DFT results

Compound & System & Theory & Remark & Result \\
\hline
α-cristobalite SiO2(101) with 4.9 NH2 per nm² & reaction N-H* + AlMe3 → N-AlMe2* + CH4 (first ligand exchange), 1.63 nm² cell & HSE06-D3(BJ)//r²SCAN+rVV10 & the surface is metastable, as it has a lower form & calculated E_gap (thin slab, incl. surface states, before reaction) 6.05 eV; highest occupied level of the slab relative to the vacuum level before the reaction -6.70 eV; lowest unoccupied eigenvalue of the slab prior to the step (E_vac = 0) -0.64 eV; calculated energy gap of the thin slab including surface states at the reaction's saddle point 5.47 eV; calculated thin-slab band gap including surface states after the reaction and removal of any gaseous product 5.90 eV; slab HOMO energy vs. vacuum after reaction (any gas-phase product removed) -6.73 eV \\
H/Si(100)-(2×1) with H-Si-Si-H dimers & etch step F2(g) → F (on a further Si and a further Si) + F (on the site's neighbour Si), with the surface's Si-Si parted (the first reaction of F2 near the Si-Si back bond of (*Si)2(*SiH)SiH; biaxially strained by +2%), lateral cell size: 1.23 nm² & HSE06-D3(BJ)//r²SCAN+rVV10 & its k-points omit Γ, so the gap may be too wide & calculated electronic gap of the starting thin slab model, counting surface states 2.08 eV; highest occupied level of the slab relative to the vacuum level before reaction -5.67 eV; vacuum-referenced lowest unoccupied eigenvalue of the slab prior to the step -3.59 eV; calculated gap between the highest occupied and lowest unoccupied levels of the thin slab with adsorbed products, including surface states 1.68 eV \\